r2SCAN+rVV10 predicts that the reaction Si-O + NH3 → Si-NH2 + H-O of one molecule with one Si-O bond in organosilicate glass (SiCOH) with CH3/Si = 2/3 (Si27C18O45H54 model) (in the pre-reactive complex for attack at Si in 4-fold O coordination, at a typical 1.61 Å bond to a leaving O that links 2 Si at an angle of 139°) (remark: the glass is a bond-switching model) has a r(Si_attacked–O_leaving) of 1.61 Å, an internuclear distance r between the attacked silicon and the nitrogen of the attacking molecule of 4.08 Å, a N(molecule)–H(transferred) distance of 1.02 Å and a distance of the transferred hydrogen atom from the leaving oxygen atom of 4.12 Å.
r2SCAN+rVV10 predicts that the reaction Si-O + NH3 → Si-NH2 + H-O of one molecule with one Si-O bond in amorphous SiO2 with one OH group per six Si atoms (Si36O75H6 model) (at one 1.62 Å bond picked for a low product, with the attacked Si bonded to 4 O, and the leaving O to 2 Si at an angle of 152° to the bond, at the transition state) (remark: the glass is a bond-switching model) has a r(Si_attacked–O_leaving) of 2.52 Å, an internuclear distance r between the attacked silicon and the nitrogen of the attacking molecule of 1.84 Å, a N(molecule)–H(transferred) distance of 1.03 Å and a distance of the transferred hydrogen atom from the leaving oxygen atom of 2.10 Å.